## Ti8Ta5N15 [P-1]
r2SCAN, for the best-conducting or the mean polarisation results
remark: above a zero of ε1 at 0.61 eV that is too damped to count
lowest plasmon energy for the most conductive or the average polarisation: 15.27 eV

## Mg7NiO8 [P4/mmm]
r2SCAN+U results
density ρ: 3.99 g/cm3
E_hull (compound itself excluded from the hull): 1 meV per atom

## GdIr3O6 [C2/m], (131) surface plane
r2SCAN results
surface formation energy: 1.4 J/m2

## LiBa3CeMgCd4As7 [R3m]
Boltzmann equation in the hybrid HSE06 results
relative coherence contribution to the lattice thermal conductivity at 300 K (BTE, HSE06): 4.80 %
ratio of maximum to minimum directional lattice thermal conductivity at 300 K from the Boltzmann transport equation with HSE06: 1.81
lattice thermal conductivity along the least conductive direction at 300 K (BTE, HSE06): 1.71 W/(m K)
average phonon linewidth-to-frequency ratio at 300 K from the Boltzmann transport equation with HSE06: 2.05 %
Tr(κph)/3 at 300 K at the HSE06 level: 2.64 W/(m K)

## RuTa4Te4 [Ibam]
r2SCAN, from the Fermi surface results
mean free-carrier plasma frequency ωpl: 2.10 eV

## Bi3Nb3TeO14 [R3]
r2SCAN results
atomic volume: 15 Å³ per atom

## Ba4La4AlTi7O21N3 [P1], (1-10) surface
r2SCAN results
surface formation energy: 1.1 J/m2

## Y3Al3Cr2O12 [Ia-3d], (100) surface
r2SCAN results
remark: may be polar
surface formation energy: 2.0 J/m2

## Zr6RuOs2 [I4/mmm], (001) surface plane
r2SCAN results
work function Φ: 4.2 eV

## CdIn5S8 [F-43m]
r2SCAN+rVV10 results
density ρ: 4.79 g/cm3
E_hull (compound itself excluded from the hull): 37 meV per atom
cohesive energy Ec: 3.55 eV atom⁻¹
electronic density of states at the Fermi level N(EF): 0.21 per eV per atom

## TiMo2 [P-3m1]
r2SCAN+rVV10 results
G-modulus: 73 GPa
Young's modulus (Y): 197 GPa

## V3NiB5 [Cmcm]
r2SCAN results
enthalpy of formation: -0.7 eV atom⁻¹